First-principles data

LDA predicts that SnZnS2 [Pm] (-4.5% biaxial strain in the (010) plane, other dimensions held) has a strain-induced change in total energy of 22.86 meV atom⁻¹ and a mean biaxial stress (tension positive) of -3.814 GPa. PBEsol gives Sc2InN3 [I4/mmm] (-2.25% uniaxial strain along [001]) a strain-induced change in total energy of 5.937 meV atom⁻¹ and a uniaxial normal stress (compression negative) of -7.221 GPa. PET-MAD-S 1.6 (machine-learned potential) predicts that InGaAsSb [Pm] (-1.5% biaxial strain in the (010) plane) has a strain-induced change in total energy of 4.319 meV atom⁻¹ and a mean biaxial stress (tension positive) of -1.627 GPa. r²SCAN gives rock-salt AgBr ((111) plane strained biaxially by +1%) a strain-induced change in total energy of 0.483 meV atom⁻¹ and a mean biaxial stress (tension positive) of 0.344 GPa.